With DFT-r2SCAN, we obtain for As substituting for Si at the Σ3 (112)[1-10] symmetric tilt grain boundary in diamond-cubic Si (substituting for Si 3.2 Å from the boundary plane, charge +1, one solute atom per 1.45 nm²) (remark: not checked against measurements; no finite-size charge correction) a solute segregation energy, referenced to a substitutional site in bulk Si (negative values favour segregation) of -0.07 eV.